Simulation summary

The reaction O-H* + RuCp2 → O-Ru(C5H5)* + CpH (RuCp2 = bis(cyclopentadienyl)ruthenium) at a full inhibitor layer of (dimethylamino)trimethylsilane (bound by SiMe3(NMe2) + H* → SiC3H9* + C2H7N; 2.8 per nm²) on OH-terminated amorphous SiO2 (4.1 OH nm⁻²) (supercell area 1.45 nm², p_gas = 10 Pa) was studied in transition-state theory on ωB97M-V//r2SCAN+rVV10 (remark: not checked against measurements; one patch of a glass that a learned potential made; the slab has a lower form; with estimated vibrations), where its Arrhenius activation energy for reaction from the adsorbed state (250 °C) equals 3.99 eV, its log10 of the forward rate constant from the adsorbed state (s⁻¹) at 250 °C equals -26.9, its common logarithm of the rate coefficient for the reverse process (per second) at 250 °C equals 4.1 and its log10 of the reaction probability at 250 °C equals -38.0.

Within PBEsol on r2SCAN+rVV10 geometries, a short-circuited SrRuO3/PbTiO3/SrRuO3 (001) capacitor with a tetragonal P4mm film and RuO2-terminated electrodes (17 cation planes thick, ending in PbO, cubic perovskite SrRuO3 strained to fit the film, abrupt single-domain model, with Sr in place of all the outermost cations at its top interface, polarized away from the top interface) (remark: not checked against measurements; sensitive to spin; a band edge is near the Fermi level in r2SCAN+rVV10, so carriers may spill into the film; a band edge is near the Fermi level in r2SCAN+rVV10, so carriers may spill into the film in the reference capacitor) is found to have a top-interface n-type SBH change from its stoichiometric value of 0.26 eV.

A C atom (in C9H10O3Ru; bonded to O and Ru, and to 3 Ru of the surface) of reacted tricarbonyl(2,3-dimethylbutadiene)ruthenium (split into C8H10O2Ru (on Ru) and CO (on Ru)) on clean (0001) surface of ruthenium (adsorbed at an areal density of 0.99/nm²) was studied in PBEsol ΔSCF on r2SCAN+rVV10 geometries (remark: its lab check passed, but had no case like this; other products may be lower), where its C 1s core-level binding energy (CLBE, Fermi-level reference, aligned to one measured peak) equals 285.34 eV.

the fragmentation of gaseous Zn(SiH3)2 into Zn(SiH3) and SiH3⁻ upon electron capture was studied in PBE0-D3(BJ)//ωB97X-D3(BJ) (remark: not checked against measurements), where its 0 K thermochemical threshold energy equals 1.43 eV.

An H atom (neighbours Zn at 1.67 Å (which has 4 O), In at 1.94 Å (4 O); nearest O at 2.53 and 2.73 Å; H at 2.11 Å) at an O vacancy holding two H (charge +1; as two H on metals; the missing O was bonded to 1 In, 1 Ga and 2 Zn; nearest metals In at 1.8 Å, Zn at 2.2 Å, Zn at 2.2 Å, Ga at 2.3 Å and Zn at 3.5 Å) in amorphous In-Ga-Zn oxide (In:Ga:Zn = 2:1:1) was studied in HSE06 on r2SCAN geometries (remark: a learned potential made the glass; the structure isn't a minimum in HSE06; this form is never the stable one in HSE06), where its A_iso(¹H) equals 575 MHz, its principal hyperfine parameter Aii of ¹H (smallest in magnitude) equals 573 MHz, its intermediate-magnitude principal value of the ¹H hyperfine tensor equals 576 MHz and its principal value of A(¹H) with the largest magnitude equals 576 MHz.

the second transition state in the aqueous oxidation of the Ge-H bond of GeF3-H by H2O2 (3 further explicit waters, etchant at 1 mol/L, multistep oxidation; at this point: H transfer) was studied in ωB97M-V/SMD//B3LYP-D4, where its WBI(Ge–H_leaving) equals 0.85, its intrinsic atomic orbital (IAO) charge on the Ge center equals 1.55 e and its IAO charge q(H) of the leaving atom equals -0.14 e.

the splitting of surface-bound Ta(NH)I2 into surface-bound TaI2 and NH on the nitrogen-terminated (10-11) face of the epsilon phase of TaN was studied in harmonic transition-state theory on rev-vdW-DF2 (remark: this method missed its lab check on barriers; the saddle has no imaginary mode on a rigid slab), where its log10 of the forward rate coefficient in s⁻¹ at 200 °C equals 2.6, its log10 of the forward rate coefficient in s⁻¹ at 300 °C equals 4.3, its log10 of the forward rate coefficient in s⁻¹ at 400 °C equals 5.5 and its log10 of the backward rate constant in site⁻¹ s⁻¹ at 300 °C and unit coverages equals 7.3.

the aqueous cleavage of the Si-Si bond of Si(OH)F2-SiH3 (a cluster model of silicon) by HF (3 further explicit waters, etchant at 1 mol/L, associative path) was studied in B3LYP-D4/C-PCM (remark: this method missed its lab check), where its G(top) − G(bottom) at 25 °C for the two points that set the ωB97M-V barrier equals 121.3 kJ mol⁻¹.